Q: What does rev-vdW-DF2 give for H2(ads) + O(ads) → OH(ads) + H(ads) on Si-terminated tetragonal MoSi2(112) (remark: the surface itself rearranges)?
A: The hydrogen–hydrogen distance in the transition structure (bond being broken) is 0.95 angstrom, the forming H-O bond distance at the TS is 1.34 angstrom, the magnitude of the imaginary frequency at the transition state in the rigid-slab approximation is 1057 cm⁻¹, the net Bader charge of the adsorbate at the transition state is -1.55 e and the ZPE(TS) − ZPE(reactant state) is 0.03 eV.

Task: estimate the rev-vdW-DF2 result for the reaction H2* → 2 H* on Mo(321) precovered with 7.2 C per nm² (1.11 nm² cell) (remark: the surface itself rearranges).
Answer: hydrogen–hydrogen distance in the transition structure (bond being broken) 1.14 angstrom, magnitude of the imaginary frequency at the transition state in the rigid-slab approximation 675 cm⁻¹, net Bader charge of the adsorbate at the transition state -0.36 e and ZPE(TS) − ZPE(reactant state) -0.09 eV

Q: What does rev-vdW-DF2 give for the reaction H2* + Br* → HBr* + H* on Si-terminated TiSi(210) (axes b < c < a)?
A: The hydrogen–hydrogen distance in the transition structure (bond being broken) is 1.64 angstrom, the forming H-Br bond distance at the TS is 1.48 angstrom, the magnitude of the imaginary frequency at the transition state in the rigid-slab approximation is 191 cm⁻¹, the net Bader charge of the adsorbate at the transition state is -0.52 e and the ZPE(TS) − ZPE(reactant state) is -0.11 eV.

Task: estimate the rev-vdW-DF2 result for the surface reaction H2_ads + F_ads → HF_ads + H_ads on Rh(111).
Answer: hydrogen–hydrogen distance in the transition structure (bond being broken) 1.00 angstrom, forming H-F bond distance at the TS 1.39 angstrom, magnitude of the imaginary frequency at the transition state in the rigid-slab approximation 626 cm⁻¹, net Bader charge of the adsorbate at the transition state -0.44 e and ZPE(TS) − ZPE(reactant state) -0.01 eV

Q: What does rev-vdW-DF2 give for the reaction H2* → 2 H* on Ir(111) precovered with 7.8 F per nm² (1.03 nm² cell)?
A: The hydrogen–hydrogen distance in the transition structure (bond being broken) is 1.13 angstrom, the magnitude of the imaginary frequency at the transition state in the rigid-slab approximation is 368 cm⁻¹, the net Bader charge of the adsorbate at the transition state is 0.14 e and the ZPE(TS) − ZPE(reactant state) is -0.07 eV.

Q: What does rev-vdW-DF2 give for the reaction H2* → 2 H* on Ru(0001) precovered with 11.8 O per nm² (1.02 nm² cell)?
A: The hydrogen–hydrogen distance in the transition structure (bond being broken) is 1.26 angstrom, the magnitude of the imaginary frequency at the transition state in the rigid-slab approximation is 773 cm⁻¹, the net Bader charge of the adsorbate at the transition state is -0.10 e and the ZPE(TS) − ZPE(reactant state) is 0.00 eV.

Q: What does rev-vdW-DF2 give for H2* → 2 H* on Ni/Si-terminated NiSi(111)?
A: The hydrogen–hydrogen distance in the transition structure (bond being broken) is 0.88 angstrom, the magnitude of the imaginary frequency at the transition state in the rigid-slab approximation is 225 cm⁻¹, the net Bader charge of the adsorbate at the transition state is -0.18 e and the ZPE(TS) − ZPE(reactant state) is 0.01 eV.